Computed values

1. zinc-blende aluminium phosphide in F-43m, B at an interstitial site (B_i), charge +1: HSE (remark: from a small supercell, whose images affect the defect strongly) on-site force constant of B (softest direction) 2.5 eV/Å², on-site force constant of B (intermediate direction) 2.5 eV/Å², on-site force constant of B (stiffest direction) 41.6 eV/Å²